First-principles data

When the strontium bismuth selenide SrBiSe₃ in C2/m is calculated with HSE06 hybrid DFT, the mean distance from the Sr site to its 7 nearest neighbours is 3.347 Å.
When Sr₄SeS₅ in Cm is calculated with r2SCAN meta-GGA, the mean distance from the Sr site to its 7 nearest neighbours is 3.098 Å.
We ran r2SCAN meta-GGA on Sr₃La₃AlGa₂Si₃ in C2 and found that its mean distance from the Sr site to its 7 nearest neighbours is 3.315 Å.